* IrTaGe [F-43m, cubic], (110) in-plane biaxial strain of +2.4%, no out-of-plane cell relaxation: DFT-LDA calculated smallest direct gap 1.362 eV
* Sr2AsCl [R-3m, rhombohedral]: r²SCANh calculated smallest direct gap 2.210 eV
* ZnCu2GeS2Te2 [Fmm2, orthorhombic], at 4 GPa: HSE06 hybrid DFT calculated smallest direct gap 0.613 eV
* ottemannite (Sn2S3) [Pnma, orthorhombic], +1.5% strain applied along the [010] axis: TASK calculated smallest direct gap 1.561 eV
* Al2Ga2B3P7 [Imm2, orthorhombic]: HSE06 hybrid DFT calculated smallest direct gap 1.336 eV, hole mass (harmonic mean over directions) 0.316 m_e
* Zn3MgSe4 [Pm, monoclinic]: GW (G₀W₀@HSE06) calculated smallest direct gap 3.225 eV
* Al3ScMg2O8 [Cm, monoclinic]: DD-r²SCANH+SOC calculated smallest direct gap 6.864 eV
* YSeI [Pmmn, orthorhombic]: HSE06+D3 calculated smallest direct gap 3.178 eV
* GaMg2AgTe4 [I-42m, tetragonal]: evGW0@PBEsol calculated smallest direct gap 2.257 eV
* CdScCsF6 [P312, trigonal]: DFT-LDA calculated smallest direct gap 5.073 eV
* CdC2N2Se2 [C2/c, monoclinic]: GW (G₀W₀@r²SCAN) calculated smallest direct gap 4.339 eV
* SrMg2PAs [P3m1]: M08-HX calculated smallest direct gap 4.644 eV
* AlSc3N4 [I4/mmm, tetragonal], at 10 GPa: HSE06 hybrid DFT calculated smallest direct gap 1.321 eV
* K2H2SSe [Pm]: HSE06 hybrid DFT calculated smallest direct gap 4.088 eV
* MgCN2 [Pnma], at 1.5 GPa: HSE06 hybrid DFT calculated smallest direct gap 5.731 eV
* In2GaAlSe4 [C2], +3% biaxial strain in the (001) plane: HISS calculated smallest direct gap 2.423 eV